Computed values

RhPtGa4 (space group I4_1/amd)
functional: DFT-r2SCAN
occupation n_4d per Rh atom: 8.4
barycentre of the filled part of the Rh 4d band referenced to the Fermi energy: -2.82 eV
occupation n_5d per Pt atom: 9.0
barycentre of the filled part of the Pt 5d band referenced to the Fermi energy: -4.01 eV
occupation n_4s per Ga atom: 1.1
barycentre of the filled part of the Ga 4s band referenced to the Fermi energy: -6.86 eV

Y2BC2 (space group I4/mmm)
functional: DFT-r2SCAN
occupation n_4d per Y atom: 1.8
occupation n_2p per B atom: 2.4
occupation n_2p per C atom: 3.4
barycentre of the filled part of the C 2p band referenced to the Fermi energy: -3.39 eV

LaScMgGa (space group F-43m)
functional: DFT-r2SCAN
occupation n_4s per Ga atom: 1.3
barycentre of the filled part of the Ga 4s band referenced to the Fermi energy: -6.06 eV
occupation n_4p per Ga atom: 2.6
barycentre of the filled part of the Ga 4p band referenced to the Fermi energy: -1.75 eV

Zr3SbN (space group Cmcm)
functional: DFT-r2SCAN
occupation n_4d per Zr atom: 3.0
barycentre of the filled part of the Zr 4d band referenced to the Fermi energy: -2.53 eV
occupation n_5s per Sb atom: 1.4
barycentre of the filled part of the Sb 5s band referenced to the Fermi energy: -10.64 eV
occupation n_5p per Sb atom: 3.6
barycentre of the filled part of the Sb 5p band referenced to the Fermi energy: -3.96 eV

Tl2YbP4O12 (space group I-4)
functional: DFT-r2SCAN
occupation n_6s per Tl atom: 1.8
normalized first moment of the occupied Tl 6s projected density of states about the VBM: -6.80 eV
occupation n_6p per Tl atom: 0.5
normalized first moment of the occupied Tl 6p projected density of states about the VBM: -7.86 eV
occupation n_5d per Yb atom: 0.8
normalized first moment of the occupied Yb 5d projected density of states about the VBM: -8.60 eV

LaCo6Ge4 (space group P-6m2)
functional: DFT-r2SCAN
occupation n_4s per Ge atom: 1.4
barycentre of the filled part of the Ge 4s band referenced to the Fermi energy: -9.27 eV
occupation n_4p per Ge atom: 3.0
barycentre of the filled part of the Ge 4p band referenced to the Fermi energy: -3.82 eV

Li2FeCr(PO4)2 (space group P2_1/m)
functional: r2SCAN+U
occupation n_3d per Fe atom: 6.2
normalized first moment of the occupied Fe 3d projected density of states about the VBM: -4.49 eV
occupation n_3d per Cr atom: 4.4
normalized first moment of the occupied Cr 3d projected density of states about the VBM: -1.85 eV
occupation n_3p per P atom: 1.1
normalized first moment of the occupied P 3p projected density of states about the VBM: -8.09 eV

A-site-ordered perovskite LuCu3Fe4O12
functional: r2SCAN+U
occupation n_5d per Lu atom: 1.1
normalized first moment of the occupied Lu 5d projected density of states about the VBM: -3.30 eV
occupation n_4f per Lu atom: 14
normalized first moment of the occupied Lu 4f projected density of states about the VBM: -3.35 eV
occupation n_3d per Cu atom: 9.1
normalized first moment of the occupied Cu 3d projected density of states about the VBM: -3.97 eV

RbLuSe2 (space group P6_3/mmc)
functional: r2SCAN+rVV10
occupation n_4p per Rb atom: 6.0
normalized first moment of the occupied Rb 4p projected density of states about the VBM: -10.71 eV
occupation n_5d per Lu atom: 1.8
occupation n_4f per Lu atom: 14
normalized first moment of the occupied Lu 4f projected density of states about the VBM: -4.13 eV
occupation n_4p per Se atom: 4.9

LaTa2O6 (space group C2/m)
functional: DFT-r2SCAN
occupation n_2p per O atom: 4.8
barycentre of the filled part of the O 2p band referenced to the Fermi energy: -5.85 eV

Rb4N2Br3 (space group C2/c)
functional: r2SCAN+rVV10
occupation n_4p per Rb atom: 6.0
normalized first moment of the occupied Rb 4p projected density of states about the VBM: -12.80 eV
occupation n_2p per N atom: 3.4
normalized first moment of the occupied N 2p projected density of states about the VBM: -6.87 eV
occupation n_4p per Br atom: 5.7
normalized first moment of the occupied Br 4p projected density of states about the VBM: -4.32 eV

SrCaZn2Ga2 (space group P-3m1)
functional: DFT-r2SCAN
occupation n_3d per Zn atom: 10
barycentre of the filled part of the Zn 3d band referenced to the Fermi energy: -7.30 eV
occupation n_4s per Ga atom: 1.6
barycentre of the filled part of the Ga 4s band referenced to the Fermi energy: -6.13 eV
occupation n_4p per Ga atom: 3.4
barycentre of the filled part of the Ga 4p band referenced to the Fermi energy: -1.76 eV